Formula  Space group  Theory  Average nearest-neighbor distance around Ge (CN = 2) [Å]  Average nearest-neighbor distance around Si (CN = 2) [Å]
Sr$_{4}$Sn$_{2}$SiGe$_{3}$  Cm, no. 8  r2SCAN meta-GGA  2.488  2.432